DFT results

Calculations on SnHfS3 (Pnma) with PET-MAD-S 1.6 (machine-learned potential) yield an E_form of -1.32 eV atom⁻¹.
With LDA, we obtain for a (001)-cut slab of PdAu intermetallic (~12 Å thick ({111} of the parent cubic lattice)) a vacuum work function of 5.81 eV.
With LDA, we obtain for NbWS3Se (P3m1, #156) a DOS within ~0.4 eV of EF of 0.381 states/eV per atom.
Calculations on the (110) face of copper (Cu) (Fm-3m, #225) (t_film = 14.2 Å) with PBE yield a DOS within ~0.2 eV of EF of 0.303 states/eV per atom.
With HSE06@PBE, we obtain for the (100) GeSiO4 surface (Pmn2_1, #31) (t_film = 8.3 Å) an ionization potential of 8.29 eV.
Calculations on a (110)-cut slab of cadmium(II) oxide (CdO) (ca. 14 Å thick, outermost cadmium exchanged for magnesium) with PBE yield an E_vac − E_CBM of 4.61 eV.
With PET-OMAD-S (machine-learned potential), we obtain for Al incorporated on the Si sublattice (AlSi) (next to 2 Mo, 5 Si and 3 W) in tungsten molybdenum silicide (WMoSi4) (P2_1/m, #11) (site fraction 1/16) a substitution energy of 0.24 eV.
With HSEsol, we obtain for an isolated sheet of scandium aluminum selenide (ScAlSe3) (P3m1, #156) (1 layer thick) a calculated smallest direct gap of 1.840 eV.
Calculations on the (11-20) face of magnesium mercury telluride (MgHgTe2) (R3m, #160) (t_film = 9.2 Å) with HSE06@PBE yield an E_vac − E_CBM of 3.81 eV.
Calculations on Al4AsP3 (P6_3mc, #186) with PBEsol yield a calculated bandgap of 1.62 eV.
Calculations on Hg4SeTe3 (Pmm2, #25) with Stillinger-Weber (force field) yield a mean atomic volume of 32.2 Å^3/atom.
With HSE06, we obtain for the (11-20) In2PAs surface (R3m, #160) (t_film = 8.6 Å) a calculated smallest direct gap of 1.618 eV.
Calculations on the (0001) face of strontium cadmium phosphide (SrCd2P2) (P-3m1, #164) (t_film = 7.3 Å) with PW91 (remark: doubtful: it includes the strain energy of another functional's geometry) yield a γ_surf of 0.54 J/m2.
Calculations on a neutral S vacancy defect (VS) in nickel cobalt sulfide (NiCo2S4) (I4_1/amd, #141) (vs. pure elements, 28 atoms/cell) with PBE yield a formation energy of 2.31 eV.
Calculations on the (11-20) MgZnSSe surface (P3m1, #156) (t_film = 10.1 Å) with r2SCAN yield a γ_surf of 0.40 J/m2.
With revPBE, we obtain for an isolated sheet of In6Se3Te2S (remark: doubtful) an E_vac − E_CBM of 3.91 eV.